{"compound": "bare TiN (100) substrate", "system": "O atom (in C3H7O; bonded to C, and to Ti of the surface) of the adsorbed product of the step Ti(OiPr)4 → Ti(OiPr)3* + OiPr*, coverage = 0.86/nm2", "method": "r2SCAN ΔSCF on r2SCAN+rVV10 geometries", "remark": "its lab check passed, but had no case like this; not fully relaxed in its magnetic state; the product may have lower forms; the hole is probably overscreened in this small cell", "O 1s core-level binding energy relative to EF (calibrated against one experimental peak) [eV]": 531.32}
{"compound": "surface-fluorinated monoclinic ZrO₂(-111) (F coverage: 18.0 atoms/nm²)", "system": "ligand transfer F* + Sn(acac)2 → acac* + SnF(acac), which hands acac to a top Zr atom (originally bonded to 5 F and 3 O), surface area of 1.33 nm² per cell", "method": "r2SCAN+rVV10", "remark": "this method missed its lab check on barriers; a lower path may exist; a more strongly bound state lies off this path; the saddle covers only part of the step; the starting site has a lower form; the surface is metastable, as it has a lower form", "overall barrier including desorption (largest rise from any state to a later one) [eV]": 1.16}
{"compound": "B3-type ZnO:Ti with cation-site occupancies of 4.17% Ti and 4.17% compensating vacancies", "system": "σ = 0, single SQS configuration, Zn₄₄Ti₂O₄₈", "method": "r2SCAN+rVV10", "cell volume normalised by the number of cation sites [Å3]": 23.44}
{"compound": "F on O's site in amorphous InGaZnO4", "system": "mean over sites", "method": "DD-PBE0", "remark": "a learned potential made the glass; not checked against measurements; some sites trap no further electrons; some of its traps are shallow in r2SCAN, and may ionise in a larger cell", "transition level (1-/1+) below Ec [eV]": -0.45}
{"compound": "single Cr adatom at a close-packed step of Rh(100)", "method": "PBEsol", "remark": "the same calculation in r2SCAN+rVV10 missed its lab check on barriers; functionals disagree on its spin", "Ea for hopping on the upper terrace [eV]": 0.848, "diffusion barrier for hopping along the lower step edge [eV]": 0.656, "hopping barrier for interlayer transport down the step, measured from the upper-edge site [eV]": 1.178, "EES (hopping), descent saddle relative to terrace saddle [eV]": 0.552, "Ea for step descent by exchange (initial state at the upper step edge) [eV]": 0.531, "saddle-point energy for step descent by exchange relative to the terrace-diffusion saddle point [eV]": -0.095}
{"compound": "non-crystalline In–Ga–Zn oxide with [In]:[Ga]:[Zn] = 2:1:3", "system": "O atom (bonded to 1 In, 1 Ga and 2 Zn at 1.88 to 2.31 Å), defect-free quenched configuration #4", "method": "r2SCAN", "remark": "such values missed their lab check; a learned potential made the glass", "C_Q(¹⁷O) [MHz]": 1.77, "EFG asymmetry parameter η": 0.74}
{"compound": "amorphous In-Ga oxide (In:Ga = 2:1)", "system": "O atom (bonded to 2 In and 1 Ga; 3.05 Å from the defect) at an O vacancy (charge 0; the missing O was bonded to 2 In and 1 Ga; nearest metals In at 1.7 Å, Ga at 1.9 Å, In at 2.4 Å, In at 3.4 Å and In at 3.4 Å)", "method": "r2SCAN", "remark": "not checked against measurements; a learned potential made the glass; it may ionize in a larger cell; with the core hole its sign may differ", "initial-state ΔBE(O 1s) vs. the O mean in the defect-free film [eV]": 0.23, "O 1s binding energy shift without final-state effects, relative to the same atom in the absence of the defect [eV]": -0.20}
{"compound": "sinoite (Si₂N₂O)", "system": "manganese on the silicon site (MnSi), charge -2, spin 5/2, about C1 symmetry, nucleus: Si with 1 O at 1.64 Å and 3 N at 1.64 to 1.75 Å, 3.21 Å from the atom with the most spin", "method": "r2SCAN on HSE06 geometries", "remark": "the isotropic part lacks core polarization", "isotropic hyperfine constant a(²⁹Si) [MHz]": -4.05, "anisotropic ²⁹Si hyperfine constant b (A∥ = a + 2b) [MHz]": -0.43}